DFT results

compound, method, remark, formation energy when neutral (from bcc W) [eV]
adatom of W on the S face of free-standing Janus 2H-WSSe monolayer, r²SCAN+rVV10, the same atoms are lower as another defect; not checked against measurements, 6.15